Calculated properties

Crystal & Space group & Theory & Result \\
\hline
Nb$_3$Ru & #223 & HSE06 & electronic density of states near the Fermi level (within about 0.4 eV) 0.540 states/eV per atom \\
pyrochlore Lu$_2$O$_7$Zr$_2$ & #227 & PBEsol & median energy of optical transitions 8.264 eV; directionally averaged hole effective mass (harmonic mean) 1.216 m_e \\